DFT results

* Nb8Pd (space group I4/mmm): HSE06 near-Fermi-level density of states (DOS, window half-width ≈ 0.4 eV) 0.719 states/eV per atom
* monoclinic CoGe (space group C2/m): PBEsol formation enthalpy -0.30 eV atom⁻¹
* TiSnSrBaO6 (space group F-43m): HSE06 (remark: doubtful: it includes the strain energy of another functional's geometry) mixing enthalpy with respect to Fm-3m Ba2SnTiO6 and Fm-3m Sr2SnTiO6 4.762 meV atom⁻¹
* AlMg3Ba2 (space group R-3m), neutral Mg_i defect, supercell size: 24 atoms: r2SCAN greatest distance moved by any host atom 1.137 Å
* AlGa3P2Sb2 (space group P3m1): PBEsol calculated bandgap energy 0.00 eV
* La5InAl4 (space group P4/mmm), neutral La vacancy (site 3 of 3), 40-atom cell, from the pure elements: r2SCAN E_f 1.97 eV
* Al5Ni4Ru(110) (space group P4/mmm), thickness t = 6.2 Å: HSE06 E_vac − EF 4.81 eV
* Al4Cu5Ni(010) (space group Cm), thickness t = 4.1 Å: r2SCAN surface energy γ 1.51 J/m²
* Sn6Au3Ni2Pd(10-10) (space group P-3m1), thickness t = 7.1 Å: HSE06 E_vac − EF 4.19 eV
* Sn3Mg4Ba2Ge (space group C222): HSE06 near-Fermi-level density of states (DOS, window half-width ≈ 0.4 eV) 0.219 states/eV per atom
* SnZr3N(100) (space group Cmcm), thickness t = 5.1 Å: r2SCAN+rVV10 near-Fermi-level density of states (DOS, window half-width ≈ 0.2 eV) 0.764 states/eV per atom
* Ti3CrC4 (space group R-3m), neutral C vacancy (next to 3 Cr and 3 Ti), 32-atom cell, from the pure elements: HSE06 (remark: doubtful: it includes the strain energy of another functional's geometry) E_f -0.11 eV